Simulation summary

1. AgBa3Cd2In (space group Cmcm, orthorhombic): r2SCAN bulk modulus 27 GPa
2. kesterite Ag2SnTe4Zn: Boltzmann equation in r2SCAN share of the lattice thermal conductivity that is tunnelling between modes at 300 K by the Boltzmann equation in r2SCAN 4.71 %, ratio of the best direction's lattice thermal conductivity to the worst's at 300 K by the Boltzmann equation in r2SCAN 1.02, lattice thermal conductivity in its worst direction at 300 K by the Boltzmann equation in r2SCAN 1.66 W/(m K), mean width of the phonons, as a share of their frequency, in r2SCAN at 300 K 3.9 %, mean lattice thermal conductivity in r2SCAN at 300 K 1.69 W/(m K)
3. CsS4Sb2 (space group P-1, triclinic): phonons at Γ and the response to a field (r2SCAN+rVV10) static permittivity, as AMSET was given it 20.1, polar phonon's effective energy 24 meV
4. Al4SiC4 (space group P63mc): Boltzmann equation in r2SCAN+rVV10 share of the lattice thermal conductivity that is tunnelling between modes at 300 K by the Boltzmann equation in r2SCAN 1.09 %, ratio of the best direction's lattice thermal conductivity to the worst's at 300 K by the Boltzmann equation in r2SCAN 1.61, lattice thermal conductivity in its worst direction at 300 K by the Boltzmann equation in r2SCAN 20.71 W/(m K), mean width of the phonons, as a share of their frequency, at 300 K by the Boltzmann equation in r2SCAN 0.87 %, mean lattice thermal conductivity at 300 K by the Boltzmann equation in r2SCAN 29.18 W/(m K), mean lattice thermal conductivity in r2SCAN with dispersion forces at 300 K in grains of 20 nm 9.69 W/(m K)